Calculated properties

Formula  Space group  Case  Method  Remark  Mean electron effective mass [electron masses]
AgCN  No. 160  biaxially strained by -1% in the (112̄0) plane  rev-vdW-DF2  -  0.60
Cd₅Hg₃S₈  No. 156  biaxially strained by +0.8% in the (112̄0) plane  r²SCAN  -  0.09
PtSi₂O₄  No. 14  uniaxially strained by -3% along [100], zero transverse strain  rev-vdW-DF2  -  0.68
PdSe2Br6  P-1  -  SCAN+rVV10  -  1.50
C14H10Br2  P21/c  -  rVV10  -  2.69
scheelite-type SrMoO4  I41/a  at 12 GPa  GLLB-SC  -  3.51
C₆H₁₀INO₂  No. 2  external pressure of 2 GPa  r²SCAN+rVV10  doubtful  2.94
Rb₂MoOCl₅  No. 107  biaxially strained by -1% in the (110) plane  OFR2  doubtful  2.03
SrPbSe2  P4/mmm  -  r²SCAN  -  0.17
HfZr₂SiC₄  No. 156  external pressure of 10 GPa  TASK  -  0.51
CoMn₂NbO₆  No. 1  -  r²SCAN  doubtful  2.61
Mg₃WN₄  No. 12  (001) in-plane biaxial strain of +1%, no out-of-plane cell relaxation  HSE06  -  1.27
monoclinic ScOF  No. 14  biaxially strained by +1% in the (001) plane  LDA  -  2.54
C₉H₈BrNS  No. 2  -  LDA  doubtful  3.69
1T-PtS₂  No. 164  -  optB88-vdW  -  0.28
CaAu₂GeS₂Se₂  No. 5  biaxially strained by -2.4% in the (100) plane  rev-vdW-DF2  -  0.30